When a free-standing ZrO₂ slab (parent phase: tetragonal P42/nmc, orientation: (101), cation layers: 5) (indexed on a 3.6 × 3.6 × 5.2 Å cell, with 4 H2O taken up on each face per 45 Å² cell) is calculated with r²SCAN+rVV10 (remark: not checked against measurements; sensitive to the arrangement of H), the magnitude of the difference between its faces' vacuum levels is 0.00 eV and the change in ionisation energy from the bare film (from the bulk band edge, mean of both faces) is -1.71 eV.
We ran r²SCAN on r²SCAN+rVV10 geometries on a free-standing (101) film of 5 cation layers cut from tetragonal (P42/nmc) HfO2 (indexed on a 3.6 × 3.6 × 5.2 Å cell, with 4 HF taken up on each face per 45 Å² cell) (remark: not checked against measurements; it may have no barrier to the lower form; sensitive to the arrangement of H; only metastable) and found that its magnitude of the difference between its faces' vacuum levels is 0.06 eV.
When an unsupported (111) nanosheet comprising 5 cationic layers of orthorhombic Pbcn-Hf₀.₅Zr₀.₅O₂ (indexed on a 4.9 × 5.7 × 5.2 Å cell, Hf and Zr in alternate planes, with 4 H2O taken up on each face per 48 Å² cell) is calculated with r²SCAN on r²SCAN+rVV10 geometries (remark: not checked against measurements; some molecules are loosely bound and turn easily; sensitive to the arrangement of H), the magnitude of the difference between its faces' vacuum levels is 0.75 eV.